* amorphous SiO2 with 4.1 F per nm², C atom (bonded to 3 H and C; one of 6 alike) of intact adsorbed Mo(NtBu)2(NMe2)2, coverage 0.69 per nm²: r2SCAN ΔSCF on r2SCAN+rVV10 geometries (remark: not checked against measurements; one small patch, and a learned potential made the glass; the surface is metastable, as it has a lower form) core-level C 1s binding-energy shift (relative to C bonded to 3 H and C in gaseous Mo(NtBu)2(NMe2)2) 0.77 eV, initial-state part of the C 1s shift (relative to C bonded to 3 H and C in gaseous Mo(NtBu)2(NMe2)2) 1.23 eV, final-state (screening) part of the C 1s shift (relative to C bonded to 3 H and C in gaseous Mo(NtBu)2(NMe2)2) -0.46 eV
* adsorbate-free Mo (110) facet, C atom (bonded to 3 H and O) of intact adsorbed Hf(MeCp)2Me(OMe), θ = 0.65 nm⁻²: r2SCAN ΔSCF on r2SCAN+rVV10 geometries (remark: not checked against measurements; partly dissociated, with a bond stretched by over 18%; at best metastable, as a reacted form is lower) core-level C 1s binding-energy shift (relative to C bonded to 3 H and O in gaseous Hf(MeCp)2Me(OMe), after adding the adsorbate-free surface's work function) -0.60 eV, initial-state part of the C 1s shift (relative to C bonded to 3 H and O in gaseous Hf(MeCp)2Me(OMe), after adding the adsorbate-free surface's work function) 1.79 eV, final-state (screening) part of the C 1s shift (relative to C bonded to 3 H and O in gaseous Hf(MeCp)2Me(OMe), after adding the adsorbate-free surface's work function) -2.39 eV
* Si(111)-2×2 with adatoms plus rest atoms, clean, C atom (bonded to 2 H, C and S) of intact adsorbed EtSH, θ = 0.65 nm⁻²: HSE06 ΔSCF on r2SCAN+rVV10 geometries (remark: not checked against measurements; the real surface's full reconstruction is left out; at best metastable, as a reacted form is lower; less sure, as electrons probably drifted into a level that the hole pulls down) ΔE$_B$(C 1s) vs. C bonded to 2 H, C and S in the free CH3CH2SH molecule -0.43 eV
* adsorbate-free Cu (100) facet, C atom (in C6H5CoO; bonded to O and Co, and to 2 Cu of the surface) of the adsorbed product of the step CoCp(CO)2 → Co(C5H5)(CO)* + CO*, θ = 0.99 nm⁻²: r2SCAN ΔSCF on r2SCAN+rVV10 geometries (remark: not checked against measurements; the product may have lower forms) C 1s binding energy plus the adsorbate-free surface's work function, minus the 1s binding energy of C bonded to O and Co in gas-phase CoCp(CO)2 -2.65 eV, initial-state part of the C 1s shift (relative to C bonded to O and Co in gaseous CoCp(CO)2, after adding the adsorbate-free surface's work function) 0.48 eV, final-state (screening) part of the C 1s shift (relative to C bonded to O and Co in gaseous CoCp(CO)2, after adding the adsorbate-free surface's work function) -3.13 eV
* bare β-Ga2O3(010), C atom (bonded to O and 2 C, and to O of the surface) of intact adsorbed acetylacetone (enol), coverage 0.73 per nm²: HSE06 ΔSCF on r2SCAN+rVV10 geometries (remark: not checked against measurements; the surface is metastable, as it has a lower form; at best metastable, as a reacted form is lower; a bond of the surface opens) E$_B$(C 1s) − E$_B$(C 1s of Hacac gas, site bonded to O and 2 C with heavy atoms at 1.31, 1.38 and 1.49 Å) 0.27 eV
* amorphous Ta2O5 with 4.7 OH per nm², C atom (in C3H9Si; bonded to 3 H and Si; one of 3 alike) of reacted SiMe3Cl (split into C3H9Si (on O) and Cl (with no bond to the surface)), coverage 0.79 per nm²: HSE06 ΔSCF on r2SCAN+rVV10 geometries (remark: not checked against measurements; one small patch, and a learned potential made the glass; the surface is metastable, as it has a lower form; other products may be lower) C 1s photoelectron line shift in binding energy, with C coordinated to 3 H and one Si in TMCS vapor set to zero -1.93 eV
* fluorinated (-111) surface of monoclinic HfO$_2$ with 18.3 F atoms per nm², C atom (bonded to H and 3 F) of intact adsorbed CHF3, θ = 0.76 nm⁻²: r2SCAN ΔSCF on r2SCAN+rVV10 geometries (remark: not checked against measurements; the surface is metastable, as it has a lower form) C 1s core-level binding energy shift ΔE$_B$ referenced to C coordinated by H and 3 F in the free CHF$_3$ molecule -0.29 eV, initial-state contribution to the C 1s core-level shift relative to C bonded to H and 3 F in gaseous CHF$_3$ 0.96 eV, carbon 1s shift, final-state (screening) part, relative to C bonded to H and 3 F in gaseous CHF$_3$ -1.25 eV
* BN [F-43m], C on B's site next to Si on B's site, charge 0, atom: C with 3 N at 1.49 to 1.53 Å and 1 Si at 1.87 Å, part of the defect: PBEsol ΔSCF on r2SCAN geometries (remark: such values missed their lab check) ΔE$_B$(C 1s) relative to C_N (q = -1) 5.70 eV
* bare TiN(100), C atom (bonded to H and C, and to Ti of the surface; one of 2 alike) of intact adsorbed C2H2, coverage 0.86 per nm²: RPBE ΔSCF on r2SCAN+rVV10 geometries (remark: not checked against measurements) C 1s core-level shift relative to C bonded to H and C in gas-phase C$_2$H$_2$ (adsorbate-free surface's work function added) -6.32 eV
* amorphous InGaZnO4 with 6.9 OH per nm², C atom (bonded to H and 2 C; one of 3 alike) of intact adsorbed pyridine, coverage 0.86 per nm²: r2SCAN ΔSCF on r2SCAN+rVV10 geometries (remark: not checked against measurements; one small patch, and a learned potential made the glass; the surface is metastable, as it has a lower form; a bond of the surface opens) C 1s core-level shift with respect to C with H and 2 C neighbors in free pyridine, mean over 3 such atoms -0.57 eV, initial-state part of the C 1s shift (relative to C bonded to H and 2 C in gaseous pyridine, a mean over 3 such atoms) 0.53 eV, final-state (screening) part of the C 1s shift (relative to C bonded to H and 2 C in gaseous pyridine, a mean over 3 such atoms) -1.10 eV
* bare Rh(111), C atom (bonded to 3 H and C) of intact adsorbed HNEtMe, coverage 1.01 per nm²: RPBE ΔSCF on r2SCAN+rVV10 geometries (remark: not checked against measurements) core-level C 1s binding-energy shift (relative to C bonded to 3 H and C in gaseous HNEtMe, after adding the adsorbate-free surface's work function) -0.96 eV
* 4H-SiC [P63mc], interstitial Au, 4H polytype, charge +1, on the Si site with 4 C at 1.89 to 1.90 Å, atom: C with 3 Si at 1.80 to 1.82 Å and 1 Au at 2.05 Å, 2.1 Å from the defect: PBEsol ΔSCF on r2SCAN geometries (remark: such values missed their lab check) C 1s binding energy shift with respect to the corresponding site in the pristine bulk -0.51 eV, C 1s core-level shift with respect to the site-averaged pristine bulk value -0.48 eV
* gaseous butylamine (BuNH2), C atom (bonded to 2 H, N and C), isolated gas-phase molecule: all-electron r2SCAN ΔSCF on r2SCAN+rVV10 geometries ΔE$_B$(C 1s) relative to C bound to 4 H in CH$_4$(g) 0.41 eV
* amorphous Si$_2$N$_2$O (NH$_2$: 1.7 nm⁻², OH: 3.4 nm⁻², NH: 3.4 nm⁻²), C atom (bonded to 3 H and Al; one of 2 alike) of intact adsorbed AlMe2Cl, θ = 0.85 nm⁻²: HSE06 ΔSCF on r2SCAN+rVV10 geometries (remark: not checked against measurements; one small patch, and a learned potential made the glass; the surface is metastable, as it has a lower form) C 1s XPS chemical shift vs. gas-phase Al(CH3)2Cl (its C bonded to 3 H and Al) -1.96 eV
* adsorbate-free W (110) facet, C atom (bonded to H, 2 C and Ru; C-C 1.44 to 1.51 Å, C-Ru 2.15 Å; one of 2 alike) of intact adsorbed (benzene)(1,3-cyclohexadiene)ruthenium, θ = 0.88 nm⁻²: PBEsol ΔSCF on r2SCAN+rVV10 geometries (remark: not checked against measurements; partly dissociated, with a bond stretched by over 18%) core-level C 1s binding-energy shift (relative to C bonded to H, 2 C and Ru in gaseous Ru(C6H6)(chd), a weighted mean over 7 such atoms, after adding the adsorbate-free surface's work function) -0.97 eV
* a-Si$_3$N$_4$ with 4.3 NH$_2$/nm² and 4.3 NH/nm², C atom (in C7H6O; bonded to H and 2 C; one of 5 alike) of reacted benzaldehyde (inserted into a surface Si-N bond), θ = 0.86 nm⁻²: PBEsol ΔSCF on r2SCAN+rVV10 geometries (remark: not checked against measurements; one small patch, and a learned potential made the glass; the surface is metastable, as it has a lower form; other products may be lower) core-level C 1s binding-energy shift (relative to C bonded to H and 2 C in gaseous benzaldehyde, a mean over 5 such atoms) -1.24 eV
* Ru(0001) slab with H adatoms in threefold fcc sites at full monolayer coverage, C atom (in a molecule with no bond to the surface; bonded to 3 C and Ru; one of 2 alike) of intact adsorbed Ru(EtCp)2, θ = 0.99 nm⁻²: PBEsol ΔSCF on r2SCAN+rVV10 geometries (remark: not checked against measurements; the hole is probably overscreened in this small cell) core-level C 1s binding-energy shift (relative to C bonded to 3 C and Ru in gaseous Ru(EtCp)2, after adding the adsorbate-free surface's work function) -0.70 eV
* hydroxylated monoclinic ZrO$_2$(-111) surface (4.5 bridging OH/nm²), C atom (bonded to H and 2 C; one of 3 alike) of intact adsorbed ZrCp(NMe2)3, θ = 0.75 nm⁻²: HSE06 ΔSCF on r2SCAN+rVV10 geometries (remark: not checked against measurements; partly dissociated, with a bond stretched by over 18%; a bond of the surface opens) C 1s BE shift referenced to C bonded to H, 2 C and Zr in gas-phase ZrCp(NMe2)3 -1.69 eV
* clean wurtzite ZnO(10-10), C atom (in C5HF6O2; bonded to 3 F and C; one of 2 alike) of reacted hexafluoroacetylacetone (enol) (split into C5HF6O2 (on Zn) and H (on O)), θ = 0.75 nm⁻²: PBEsol ΔSCF on r2SCAN+rVV10 geometries (remark: not checked against measurements; other products may be lower) ΔBE(C 1s) relative to the C bonded to 3 F and C in gaseous hfacH, average of 2 such atoms -1.57 eV
* clean rutile TiO$_2$(110) surface, C atom (in C3H9Si; bonded to 3 H and Si; C-Si 1.88 Å) of reacted SiMe3Cl (split into C3H9Si (on O) and Cl (on Ti)), θ = 0.87 nm⁻²: PBEsol ΔSCF on r2SCAN+rVV10 geometries (remark: not checked against measurements; other products may be lower) C 1s photoelectron line shift in binding energy, with C coordinated to 3 H and one Si in TMCS vapor set to zero -0.68 eV
* InP(110) (clean surface), C atom (in CH3; bonded to 3 H, and to In of the surface) of the adsorbed product of the step InMe3 → InMe2* + Me*, θ = 0.68 nm⁻²: r2SCAN ΔSCF on r2SCAN+rVV10 geometries (remark: not checked against measurements; the product may have lower forms) C 1s core-level shift relative to C bonded to 3 H and In in gas-phase InMe3 -1.52 eV, initial-state C 1s binding energy shift vs. C bonded to 3 H and In in gas-phase InMe3 0.31 eV, final-state component of the C 1s XPS shift relative to C with 3 H and In neighbors in gaseous trimethylindium -1.83 eV
* bare AlN(10-10), C atom (bonded to 3 H and C; C-C 1.53 Å; one of 3 alike) of intact adsorbed SiH3(NiPr2), coverage 1.08 per nm²: PBEsol ΔSCF on r2SCAN+rVV10 geometries (remark: not checked against measurements; at best metastable, as a reacted form is lower) C 1s core-level shift with respect to C bound to 3 H and another C in gaseous SiH$_3$(NiPr$_2$) 0.28 eV
* bare RuAl(110), C atom (bonded to H and 2 C, and to Ru of the surface; one of 2 alike) of intact adsorbed RuCp2, coverage 1.00 per nm²: PBEsol ΔSCF on r2SCAN+rVV10 geometries (remark: not checked against measurements; partly dissociated, with a bond stretched by over 18%; at best metastable, as a reacted form is lower) C 1s core-level shift relative to C bonded to H, 2 C and Ru in gas-phase RuCp2 (adsorbate-free surface's work function added) -1.37 eV
* bare Pd(111), C atom (in CH3Ga; bonded to 3 H and Ga) of reacted GaMe3 (split into CH3Ga (on Pd) and 2 × CH3 (on Pd)), coverage 0.95 per nm²: RPBE ΔSCF on r2SCAN+rVV10 geometries (remark: not checked against measurements; other products may be lower) chemical shift ΔE$_b$ of the C 1s core level, vacuum-referenced by adding the adsorbate-free surface's work function, relative to C bound to 3 H and Ga in an isolated Ga(CH3)3 molecule -0.82 eV